Q: What does MS-PBEl give for the (110) surface of MgLaYAg (P4mm) (5.3 Å film) (remark: doubtful: it includes the strain energy of another functional's geometry)?
A: The γ_surf is 0.90 J m⁻².